First-principles data

At the MS0 level, CrV2WN4 (space group P3m1) (P3m1 order with 14% unlike pairs) shows a density of electronic states g(E) within roughly 0.4 eV on either side of the Fermi level of 0.540 states/eV per atom.
According to HSE, Ga3In3NSb5 (space group Pmm2) has a density of electronic states g(E) within roughly 0.4 eV on either side of the Fermi level of 0.363 states/eV per atom.
According to r2SCAN+rVV10, In2SnSe4 (space group R3m) (R3m site ordering, fraction of unlike pairs = 10%) has a density of electronic states g(E) within roughly 0.4 eV on either side of the Fermi level of 0.254 states/eV per atom and an E − E(R-3m order, 40% unlike pairs) of 11.05 meV atom⁻¹.
According to optB88-vdW, Sc3Hf2TaCo6 (space group Cmmm) (on the lattice of Sc3Hf2TaIr6) has a density of electronic states g(E) within roughly 0.4 eV on either side of the Fermi level of 0.946 states/eV per atom, a spin polarization P close to the Fermi level of 4.31 % and a largest atomic spin magnetic moment of 0.409 μ_B.
At the BLYP level, NiVSi (space group Pnma) (-3% biaxial strain parallel to (010)) shows a density of electronic states g(E) within roughly 0.4 eV on either side of the Fermi level of 0.826 states/eV per atom.
According to GGA-PBEsol, Au9CrSc2 (space group P4/mmm) has a density of electronic states g(E) within roughly 0.4 eV on either side of the Fermi level of 0.635 states/eV per atom, a spin polarization P close to the Fermi level of 3.96 % and a largest atomic spin magnetic moment of 3.730 μ_B.
According to r²SCAN, Al4SnCo7 (space group P-3m1) has a density of electronic states g(E) within roughly 0.4 eV on either side of the Fermi level of 0.584 states/eV per atom, a spin polarization P close to the Fermi level of -52.87 % and a largest atomic spin magnetic moment of 1.771 μ_B.
At the GGA-PBEsol level, Lu8AsP3Sb4 (space group I4/mmm) shows a density of electronic states g(E) within roughly 0.4 eV on either side of the Fermi level of 0.138 states/eV per atom.
According to r²SCAN, AgCo2Nb (space group P4/mmm) (P4/mmm site ordering, fraction of unlike pairs = 33%) has a density of electronic states g(E) within roughly 0.4 eV on either side of the Fermi level of 0.600 states/eV per atom and a ΔE vs. Fm-3m order of -45.74 meV atom⁻¹.
At the GGA-PBEsol level, ZrTaCSn (space group P3m1) (P3m1 site ordering, fraction of unlike pairs = 33%) shows a density of electronic states g(E) within roughly 0.4 eV on either side of the Fermi level of 0.473 states/eV per atom.
According to HSE, Ru2FeNb3Ti6 (space group Cmmm) (-4.5% uniaxial strain parallel to [100]) has a density of electronic states g(E) within roughly 0.4 eV on either side of the Fermi level of 0.542 states/eV per atom, a strain energy of 14.74 meV atom⁻¹ and a uniaxial stress (tension positive) of -7.061 GPa.
At the MS-PBEl level, ordered PtS1.25Te0.75 (space group Pm) shows a density of electronic states g(E) within roughly 0.4 eV on either side of the Fermi level of 0.241 states/eV per atom.